{"compound": "clean AlN(10-10)", "system": "surface Al atom (bonded to H and 3 N; 0.1 Å above the adsorbate-free surface's top heavy atom) beside reacted GeH4 (split into GeH3 (on N) and H (on Al)), coverage = 1.08/nm2", "method": "r²SCAN ΔSCF on r²SCAN+rVV10 geometries", "remark": "its lab check passed, but had no case like this; its calibration, in a metal, may not carry over; other products may be lower", "EB(Al 2p3/2) (adsorbate-free surface E_vac = 0, calibrated to one experimental line) [eV]": 77.95}
{"compound": "a-Al2O3 (7.2 F/nm²)", "system": "surface Al atom (bonded to 2 F and O, and to Cl of the adsorbate; 0.2 Å above the adsorbate-free surface's top heavy atom) beside reacted SiHCl3 (split into Cl2HSi (on O) and Cl (on Al)), coverage = 0.90/nm2", "method": "HSE06 ΔSCF on r²SCAN+rVV10 geometries", "remark": "its lab check passed, but had no case like this; one small patch, and a learned potential made the glass; the surface is metastable, as it has a lower form; its calibration, in a metal, may not carry over; other products may be lower", "EB(Al 2p3/2) (adsorbate-free surface E_vac = 0, calibrated to one experimental line) [eV]": 80.84}